First-principles data

the Mg-Ag-In compound Mg<sub>3</sub>Ag<sub>3</sub>In<sub>2</sub> (Pmmn) was studied in DFT-r2SCAN, where its Im ε<sub>inter</sub> at ħω = 3 eV equals 9.2 and its Im ε<sub>inter</sub> at ħω = 5 eV equals 1.7.
Sn (Pm-3m) was studied in DFT-r2SCAN, where its Im ε<sub>inter</sub> at ħω = 3 eV equals 2.4 and its Im ε<sub>inter</sub> at ħω = 5 eV equals 4.4.